| Formula | Space group | System | Method | Result |
|---|---|---|---|---|
| TiCd | P4/nmm | +1% biaxial strain in the (001) plane | PET-MAD-S 1.6 (machine-learned potential) | E_strain 1.231 meV/atom; avg. in-plane stress (+ = tension) 0.991 GPa |
| periclase (magnesium monoxide) | - | +4.5% shear strain between [110] and [001] | GGA-PBE | E_strain 8.688 meV/atom; shear stress τ 6.452 GPa |